Computed values

BaCaO₆Ta₂ (P4/mmm, #123), at 3 GPa by GGA-PBE => density of states within about 0.2 eV of the Fermi level 0.247 states/eV per atom
RuCoNiGe6 (P3m1), on the lattice of RuCoNiSi6 by GGA-PBEsol => density of states within about 0.2 eV of the Fermi level 0.343 states/eV per atom
NbSbTe₄ (P-6m2, #187), at 4 GPa by PBE+D3(BJ) => density of states within about 0.2 eV of the Fermi level 0.795 states/eV per atom
SSe₃VW, sheet by GGA-PBE => density of states within about 0.2 eV of the Fermi level 0.629 states/eV per atom
aluminum phosphide (AlP) (P-6m2, #187) by GGA-PBEsol => density of states within about 0.2 eV of the Fermi level 0.316 states/eV per atom, mean Fermi velocity 11.45 10⁵ m/s, energy relative to the zinc blende structure 404.6 meV/atom
N₅Nb₃Ti₂ (C2/m, #12), +2% uniaxial strain along [100] by optB88-vdW => density of states within about 0.2 eV of the Fermi level 0.425 states/eV per atom
Re₂SSe₂Te (P3m1, #156) by DFT-LDA => density of states within about 0.2 eV of the Fermi level 0.810 states/eV per atom, largest spin moment on one atom 0.000 μB
PtPd2NiSi4 (Pm), +3% uniaxial strain along [010], other dimensions held by GGA-PBEsol => density of states within about 0.2 eV of the Fermi level 0.268 states/eV per atom, energy relative to the unstrained cell 8.451 meV/atom, uniaxial stress, positive in tension 6.406 GPa
ordered Ga₀.₅Al₀.₅Bi (P3m1, #156), +1% biaxial strain in the (0001) plane by WC (remark: doubtful) => density of states within about 0.2 eV of the Fermi level 0.044 states/eV per atom
Ni4InBi (P-6m2), at 8 GPa by GGA-PBE => density of states within about 0.2 eV of the Fermi level 0.681 states/eV per atom
SSe₂Sn₃ (P-3m1, #164), on the lattice of Pb3SSe2 by DFT-LDA => density of states within about 0.2 eV of the Fermi level 0.437 states/eV per atom
C₂GePb₂ (R3m, #160) by DFT-LDA => density of states within about 0.2 eV of the Fermi level 0.132 states/eV per atom